{"compound": "Al2OsTi", "space_group": "F-43m", "method": "BEEF-vdW", "lowest zone-center optical phonon frequency (negative if imaginary) [cm⁻¹]": 174.5}
{"compound": "TiMg2GeSe6", "space_group": "R3", "method": "PET-OMAD-S (machine-learned potential)", "V/N [Å^3/atom]": 22.0}